DFT-r2SCAN gives Ac1 Cu1 Te2 (No. 14) a formation energy per atom of -1.20 eV atom⁻¹. r²SCAN+rVV10 gives As2 Hg1 O6 (No. 162) a theoretical density of 7.25 g/cm3, an energy relative to competing phases of -71 meV per atom and a cohesive energy of the solid of 3.87 eV atom⁻¹. Our DFT code (PBEsol) predicts that In2O3: In2O3 with 3 O and 1 H added, in charge state −1, structure ba4fbf has an energy change from the start of 0.07 eV. DFT-r2SCAN gives Er1 Os2 Zr1 (No. 123) a theoretical density of 14.58 g/cm3 and a DOS at the Fermi level of 0.388 per eV per atom. Quantum ESPRESSO (PBE, charged gate) gives H|Si1Ge1|H at −1.5% strain with 24.5×10¹² holes per cm² an electric-field-induced band gap shift of -66 meV. DFT-PBEsol predicts that Si₃Ge/Si (Al–P pairs, ε_Si = +1.4%) has a barrier strain magnitude of 0.288 %. DFT-r2SCAN predicts that C1 N1 Th2(101) (No. 141) has a surface formation energy of 1.29 J/m². DFT-r2SCAN gives Cu2 La3 Si4 (No. 189) a magnetic moment of 0.10 Bohr magnetons per atom. a learned potential, on slabs that it relaxed and DFT didn't predicts that delafossite LaCuO2 (R-3m) has a mean surface energy γ of the equilibrium morphology (slabs relaxed by ML force field, not by DFT) of 0.80 J/m², a fractional contribution of the dominant facet family to the Wulff surface area, using MLFF-relaxed rather than DFT-relaxed slabs of 83 %, a Wulff shape flatness (MLIP-relaxed slabs, no DFT relaxation) of 1, a Wulff shape elongation (MLIP-relaxed slabs, no DFT relaxation) of 1.45 and an equilibrium morphology sphericity (slabs optimised by ML potential, not by DFT) of 0.84. DFT-r2SCAN predicts that Al6 Sm1 Th2 (No. 191) has a theoretical density of 6.12 g/cm3, an energy relative to competing phases of 20 meV per atom and a DOS at the Fermi level of 0.43 per eV per atom. r²SCAN+rVV10, against HSE06's band edges predicts that an interstitial hydrogen atom in cubic sodium tetraselenoantimonate has a donor CTL below the CB minimum of 0.76 eV and an energy separation between the deepest defect level and the nearest band edge of 0.76 eV. DFT-r2SCAN gives Be1 K4 O4 Zn1 (No. 23) a theoretical density of 3.20 g/cm3, an energy relative to competing phases of 49 meV per atom and a cohesive energy of the solid of 3.70 eV atom⁻¹. r²SCAN+rVV10 gives antiperovskite Ba3SnO (Pm-3m) a formation energy per atom of -1.67 eV atom⁻¹. DFT-r2SCAN predicts that Ge16 H1 Si8 Ta12 (No. 1) (no spin) has a theoretical density of 10.53 g/cm3, a cohesive energy of the solid of 5.57 eV atom⁻¹ and a DOS at the Fermi level of 0.341 per eV per atom. HSE06, with the vacuum from r²SCAN+rVV10 gives N2 Ra2 Zn1(110) (No. 139) an ionization energy (HSE06) of 2.92 eV and a depth of the HSE06 conduction band minimum below the vacuum level of 1.86 eV. DFT-r2SCAN gives MoS2: monolayer MoS2 with 2 Ni and 1 Re added, and 1 Mo and 1 S removed, structure 6a08ad an energy change from the start of 0.23 eV.